cubic AlOs (space group Pm-3m), Sc diffusing by the vacancy mechanism, on the Al sublattice, in a pair with one Al vacancy by r2SCAN (remark: not checked against measurements; an upper bound; activation energies built on it missed their lab check) -> migration barrier in all three dimensions 4.21 eV, highest saddle-point energy for solute jumps, relative to the most stable solute–vacancy pair 4.04 eV
cubic tungsten mononitride (WN) (space group Pm-3m), interstitial Sc (Sc<sub>i</sub>) diffusion by PBEsol on r2SCAN geometries (remark: not checked against measurements; a structure wasn't relaxed in its final electronic state; a lower path may be missing) -> migration barrier in all three dimensions 7.37 eV, highest saddle-point energy along the Sc diffusion path relative to bulk Sc 4.56 eV
TiSi2 (space group Cmcm), Pd migration by the interstitial mechanism, axes a < c < b by RPBE on r2SCAN geometries (remark: not checked against measurements) -> barrier to migration parallel to the (010) plane 2.36 eV, E<sub>m</sub> (3D), upper bound 3.19 eV, highest saddle-point energy along the Pd diffusion path relative to bulk Pd 3.85 eV
hexagonal tantalum mononitride (TaN) (space group P-62m), Au diffusing by the vacancy mechanism, on the Ta sublattice, in a pair with one Ta vacancy by r2SCAN (remark: not checked against measurements; activation energies built on it missed their lab check) -> activation energy for migration in the [001] direction 4.16 eV, E<sub>m</sub> (3D), upper bound 6.15 eV, highest saddle-point energy for solute jumps, relative to the most stable solute–vacancy pair 4.16 eV